Within RPBE, an isolated Bi adatom on O-covered Mo(110) (0.5 ML O in threefold hollows, 2×1 structure) (unreacted with the surface) (remark: the same calculation in r2SCAN+rVV10 missed its lab check) is found to have a binding energy against the free atom (positive if bound) of 2.24 eV.
Within r2SCAN, an In atom (neighbours O at 2.09, 2.09, 2.12, 2.25, 2.37 and 2.63 Å; nearest metal Zn at 3.10 Å; 4.82 Å from the defect) at an O vacancy with one H 2.2 Å away (charge 0; as H on metal; the missing O was bonded to 2 In and 1 Ga; the metals nearest to the vacant site are In at 1.7 Å, Ga at 1.9 Å, In at 2.9 Å, Zn at 3.2 Å and In at 3.4 Å) in amorphous In-Ga-Zn-O (In:Ga:Zn = 3:1:1) (remark: a learned potential made the glass; it may ionize in a larger cell; this form is never the stable one in HSE06) is found to have a net s spin on the atom (in its PAW sphere) of 0.006 electrons, a net p spin on the atom (in its PAW sphere) of 0.002 electrons and a net d spin on the atom (in its PAW sphere) of 0.000 electrons.
Ti on Ga's site with added H near the interface of amorphous Al2O3 on β-Ga2O3(-201) (2.3 Å into the β-Ga2O3 from interface 1) was studied in HSE06 (remark: one site in one model; its depth differs with its charge; not checked against measurements), where its transition level above valence band of β-Ga2O3 (+2/+1) equals 3.36 eV.
Within r2SCAN, tungsten at the Σ27 (115)[1-10] symmetric tilt grain boundary in fcc Cu (replacing Cu, 3.01 solute atoms per nm²) (remark: may depend on the cell's size) is found to have a shortest W-W distance of 2.53 Å, a shortest W-Cu distance of 2.65 Å, a Bader charge of the W solute of 0.41 e and an expansion normal to the boundary, relative to the clean one of 0.09 Å.
A surface Ti atom (bonded to 7 Si, and to N of the adsorbate; 0.1 Å below the adsorbate-free surface's top heavy atom) beside intact adsorbed NH on clean C54-TiSi2(001) slab (θ = 0.64 nm⁻²) was studied in PBEsol ΔSCF on r2SCAN+rVV10 geometries (remark: its lab check passed, but had no case like this; the thin slab distorts; the surface is metastable, as it has a lower form), where its core-level Ti 2p3/2 binding-energy shift (relative to the substrate's own line) equals 0.37 eV.
V_O near the a-HfO2/a-SiO2 interface (a-SiO2 side of interface 1, d = 0.8 Å) was studied in HSE06 (remark: one site in one model; shallow levels aren't counted; a nearby site is lower; a lower state of another sort isn't counted), where its stable charge with the Fermi level at the VBM of amorphous HfO2 equals 2 e and its stable charge with the Fermi level at the CBM of amorphous HfO2 equals 0.00 e.
Within ωB97M-V/SMD//B3LYP-D4, Si-Si bond cleavage in SiF3-SiH2OH (a cluster model of silicon) by HF2⁻ in aqueous solution (3 additional explicit water molecules, 1 M etchant, associative mechanism) (remark: this method missed its lab check) is found to have an electronic energy of the third intermediate relative to the separated reactants (with the bond broken and a new group on the center) of -60.4 kJ/mol, an electronic energy of the fourth transition state relative to the separated reactants (Si-O forms) of -43.9 kJ/mol, an electronic energy of the fourth intermediate relative to the separated reactants (with the bond broken and a new group on the center) of -82.2 kJ/mol, an electronic energy of the fifth transition state relative to the separated reactants (3 H transfers) of -54.8 kJ/mol and an electronic energy of the product complex relative to the separated reactants of -254.5 kJ/mol.
Within TASK on r2SCAN+rVV10 geometries, γ-InSe (R3m) with As on 6.25% of the Se sites (1.1×10²¹ cm⁻³) (bulk layered crystal, periodic array of neutral dopants, site beside 3 In (in its layer's lower half, along z), at the undoped r2SCAN+rVV10 lattice, site symmetry 3m, no spin-orbit coupling) (remark: not checked against measurements; another form is close in energy, and other methods may prefer it) is found to have a Fermi level below the valence band edge (undoped host with as many holes in jellium) of 0.481 eV.
Within r2SCAN ΔSCF on HSE06 geometries, an Al atom (bonded to 5 O at 1.76 to 2.08 Å; 3.6 Å from the defect's centre; 4.5 Å into the amorphous Al2O3 from the interface) at an O vacancy (charge +2; 3.5 Å into the amorphous Al2O3 from the interface) in a stack of Al2O3 on Ge(001) (remark: atoms' shifts narrowly missed their lab check; one small model of the interface; includes a wider rearrangement of the stack; the frozen core made Al's shifts 12% off in test molecules) is found to have a core-level Al 2p binding-energy shift (relative to the mean line inside the amorphous Al2O3 without the defect) of 1.10 eV.
One impact of a neutral 5 eV H atom on rearranged form of amorphous Al2O3 with F (incident along the normal, aimed at a point 0.1 Å from the highest Al atom, on a line that passes 0.84 Å from F 1.3 Å above the top and 0.10 Å from Al at the top, slab at 0 K, depths below the host's highest atom, negative above it) was studied in r2SCAN molecular dynamics (remark: one trajectory, not a mean; a learned potential made the glass), where its kinetic energy of the slab (at 0.3 fs) equals 0.00 eV, its kinetic energy of the slab (at 2.3 fs) equals 0.00 eV, its kinetic energy of the slab (at 4.4 fs) equals 0.00 eV, its kinetic energy of the slab (at 6.5 fs) equals 0.01 eV, its kinetic energy of the slab (at 9.1 fs) equals 0.11 eV and its kinetic energy of the slab (at 11.4 fs) equals 0.31 eV.
Within non-spin-polarized r2SCAN+rVV10//rev-vdW-DF2 in VASP, the reaction Al(CH3)ClF* → Al(CH3)F* + Cl* on D023-ZrAl3(110) (remark: the same calculation in rev-vdW-DF2 missed its lab check; these minima needn't be the lowest) is found to have a forward barrier from the local minimum just before the transition state of 0.173 eV and a reverse barrier from the local minimum just after the transition state of 0.151 eV.
a Ga vacancy near the interface of SiO2 on GaN(1-100) (6.3 Å into the GaN from interface 1, at a site bonded to 4 N) was studied in HSE06 (remark: one site in one model; a metastable level; the defect moves or rebonds away from this site; a broken-symmetry spin state; this method missed its lab check), where its transition level above valence band of GaN (+2/+1) equals 0.97 eV, its transition level below conduction band of GaN (+2/+1) equals 2.24 eV, its transition level above valence band of amorphous SiO2 (+2/+1) equals 1.86 eV and its transition level below conduction band of amorphous SiO2 (+2/+1) equals 5.61 eV.
Within r2SCAN, P6_3mc InN with a substitutional C_In concentration of 8.9×10²⁰ cm⁻³ (2.78% of In sites) (neutral dopant array, unrelaxed cell (undoped r2SCAN lattice), site symmetry m, SOC off) (remark: not checked against measurements) is found to have a band velocity relative to the undoped band's (corrected for the array's band folding, at the Fermi surface) of 0.87, a spectral weight kept by the unfolded band (at the Fermi surface) of 77 %, a share of the band on C (at the Fermi surface) of 2.3 % and a share of the band on the replaced atom before doping (at the Fermi surface) of 1.1 %.
Within RPBE//r2SCAN+rVV10, the reaction N-InMe2* + N2H4 → N-InMe(NHNH2)* + CH4 (co-reactant's ligand exchange; following N-H* + InMe3 → N-InMe2* + CH4; the grafted In is bonded to one N and two NH2 of the surface) on (0001)-oriented beta-Si3N4 with surface concentrations of 6.0 NH2/nm2 and 6.0 NH/nm2 (slab area 1.50 nm² per cell) (remark: r2SCAN+rVV10 missed its lab check on barriers; other bonds change too) is found to have an activation barrier (from the adsorbed state) of 1.92 eV.
gaseous SiO2 (name: silicon dioxide) was studied in binary-encounter-Bethe (BEB) theory on G0W0 levels//ωB97X-D3(BJ) (remark: not checked against measurements), where its total electron-impact ionization cross section at 15 eV equals 0.348 Å², its total electron-impact ionization cross section at 20 eV equals 1.61 Å², its total electron-impact ionization cross section at 30 eV equals 3.41 Å², its total electron-impact ionization cross section at 50 eV equals 5.12 Å², its total electron-impact ionization cross section at 70 eV equals 5.65 Å² and its total electron-impact ionization cross section at 100 eV equals 5.71 Å².
A neutral Bi atom on Sb's site in clean AlSb (110) (periodic surface cell, 1.61 nm²) was studied in ωB97M-V//r2SCAN+rVV10 (remark: r2SCAN+rVV10 missed its lab check), where its segregation energy from the sixth atomic layer to the top atomic layer (negative if favourable) equals -0.28 eV, its segregation energy from the sixth atomic layer to the second atomic layer (negative if favourable) equals -0.02 eV, its segregation energy from the sixth atomic layer to the third atomic layer (negative if favourable) equals -0.03 eV and its segregation energy from the sixth atomic layer to the fourth atomic layer (negative if favourable) equals 0.00 eV.